formula; system; theory; remark; forward barrier from the adsorbed state [eV]; saddle-point energy relative to the reactant asymptote [eV]; ΔE‡_rev (adsorbed products → TS) [eV]
α-cristobalite SiO2(101) with 4.9 single silanols per nm²; "reaction O-AlCl2* + H2O2 → O-AlCl(OOH)* + HCl (co-reactant's ligand exchange; following O-H* + AlCl3 → O-AlCl2* + HCl; the grafted Al is bonded to one O and one OH of the surface), 1.63 nm² cell"; RPBE//r2SCAN+rVV10; "r2SCAN+rVV10 missed its lab check on barriers; a higher saddle may lie on the way"; 1.31; 0.87; 0.68